First-principles data

Ir2Rh4Al3Ga3 (space group Pmmm), 2 + 2 superlattice by r2SCAN meta-GGA => mean distance from Al to its 8 nearest neighbours 2.588 Å
monoclinic ordered InSe<sub>0.5</sub>S<sub>0.5</sub> (space group P2/m), periodic 1/1 multilayer by PBEsol+D3 (remark: doubtful: it relaxed to a cell whose proportions differ from the given one's by over 8%) => volume 24 Å³/atom
tetragonal AlCo<sub>2</sub>GaMn<sub>2</sub>Pt<sub>2</sub> (space group P-4m2), periodic 1/1 multilayer by GGA-PBEsol => formation energy -0.4 eV/atom
orthorhombic BaCuO<sub>3</sub>Sr (space group Pmmn), periodic 2/2 multilayer by HSE06 hybrid DFT => volume 16 Å³/atom
tetragonal AgBr<sub>2</sub>K (space group P4/mmm), periodic 1/1 multilayer by GGA-PBEsol => electron effective mass 0.23 m_e
HgP2 (space group P63/mmc) by GGA-PBEsol => formation energy 0.0 eV/atom
Ti2CdAu (space group P21/m), 4 + 4 superlattice by MACE-MPA-0 (machine-learned potential) => formation energy -0.2 eV/atom
trigonal AgCdNaSe<sub>2</sub> (space group P3m1) by HSE06 hybrid DFT => theoretical band gap 0.7 eV
tetragonal AgSeTl (space group P4/nmm) by rev-vdW-DF2 => onset of strong absorption (10 per μm) 0.877 eV, reflectance at 589 nm 42.43 %, refractive index at 589 nm 4.074, extinction coefficient at 589 nm 1.601, refractive index at 193 nm 1.216, extinction coefficient at 193 nm 2.114
orthorhombic La<sub>2</sub>O<sub>2</sub>STe (space group Aem2), periodic 2/2 multilayer by GGA-PBEsol => formation energy -2.6 eV/atom
NiAs-type AlAs by DFT-LDA => formation energy -0.3 eV/atom [experiment: AlAs (F-43m): formation enthalpy -28 kcal/mol]
trigonal Hg<sub>3</sub>S<sub>2</sub>Te<sub>2</sub>Zn (space group P3m1) by WC => volume 28 Å³/atom
CsKCAs2 (space group C2/m), 2 + 2 superlattice by GGA-PBEsol => volume 35 Å³/atom
tetragonal NaNbO<sub>3</sub> (space group P4mm) by HSE06 hybrid DFT => density 4.414 g/cm³, mean distance to the nearest neighbour 2.022 Å, lattice constant a 3.902 Å, lattice constant c 4.049 Å, mean distance from Na to its 12 nearest neighbours 2.812 Å [experiment: NaNbO3 (orthorhombic, Pbcm): density 4.55 g/cm³]
trigonal BiIn<sub>4</sub> (space group P-3m1) by MACE-MPA-0 (machine-learned potential) => volume 29 Å³/atom
hcp Ag (space group P6<sub>3</sub>/mmc) by EAM (force field) => shear modulus (Hill average) 30.09 GPa, Young's modulus (Hill average) 82.39 GPa, elastic constant C11 152.6 GPa, elastic constant C12 92.89 GPa, elastic constant C13 68.86 GPa, elastic constant C33 178.0 GPa [experiment: Ag (fcc, Fm-3m): shear modulus 30.3 GPa, Young's modulus 81 GPa (293 K)]
monoclinic AlBr<sub>8</sub>Cu<sub>2</sub>In (space group C2), periodic 1/1 multilayer by r2SCAN meta-GGA (remark: doubtful) => hole mass (harmonic mean over directions) 3.740 m_e
cubic CoN (space group F-43m) by rSCAN => density of states within about 0.4 eV of the Fermi level 0.718 states/eV per atom
Zn2VSe4 (space group I-4) by PBEsol+SOC => magnetic moment 0.1 μB/atom
Pb2HfZrO6 (space group Amm2), 2 + 2 superlattice by r2SCAN meta-GGA => volume 14 Å³/atom
monoclinic S<sub>2</sub>Se<sub>2</sub>VZn<sub>2</sub> (space group C2), periodic 1/1 multilayer by r2SCAN meta-GGA => density of states within about 0.4 eV of the Fermi level 0.249 states/eV per atom, spin polarisation near the Fermi level 99.66 %, largest spin moment on one atom 1.174 μB
tetragonal Fe<sub>2</sub>Ge<sub>2</sub>PdPt (space group P4mm) by GGA-PBEsol => formation energy -0.3 eV/atom
orthorhombic ordered MoAs<sub>0.5</sub>P<sub>0.5</sub> (space group Pmm2), periodic 1/1 multilayer by PBEsol+DMFT => largest lasting moment of a d shell in the paramagnet 0.114 μB, largest instantaneous moment of a d shell 1.735 μB, mass enhancement of the quasiparticles 1.102
Zr2NbVC2N2 (space group P2/m), 2 + 2 superlattice by GGA-PBEsol => volume 11 Å³/atom
Ca2SiGeO6 (space group Fm-3m), 1 + 1 superlattice by GGA-PBEsol => hole mass (harmonic mean over directions) 0.878 m_e, shear modulus (Hill average) 141.6 GPa, Young's modulus (Hill average) 347.1 GPa, Poisson's ratio (Hill average) 0.226, longitudinal speed of sound in a polycrystal 9.218 km/s, transverse speed of sound in a polycrystal 5.485 km/s
A15 PdV<sub>3</sub> by revTPSS => theoretical band gap 0.0 eV [experiment: band gap 0 eV (A15, a metal, no gap)]
Au2NiRhO4 (space group R-3m), 1 + 1 superlattice by r2SCAN-L => density of states within about 0.4 eV of the Fermi level 0.334 states/eV per atom, spin polarisation near the Fermi level 60.08 %, largest spin moment on one atom 1.043 μB
FeCo3Al2 (space group P4/mmm) by GGA-PBEsol => formation energy -0.4 eV/atom
cubic Co<sub>8</sub>N (space group Fm-3m) by PBEsol+DMFT => theoretical band gap 0.0 eV
hexagonal NbS<sub>2</sub> (space group P6<sub>3</sub>mc) by PBEsol+DMFT => largest lasting moment of a d shell in the paramagnet 0.159 μB, largest instantaneous moment of a d shell 1.677 μB, mass enhancement of the quasiparticles 1.120
monoclinic BiNb<sub>2</sub>O<sub>8</sub>Sb (space group Cm), periodic 2/2 multilayer by M06 => onset of strong absorption (10 per μm) 5.002 eV, reflectance at 589 nm 15.62 %, refractive index at 589 nm 2.307, extinction coefficient at 589 nm 0.000, refractive index at 193 nm 2.832, extinction coefficient at 193 nm 1.250
orthorhombic Co<sub>4</sub>Ni (space group Immm) by MVS => density of states within about 0.4 eV of the Fermi level 0.982 states/eV per atom, spin polarisation near the Fermi level -74.66 %, largest spin moment on one atom 1.870 μB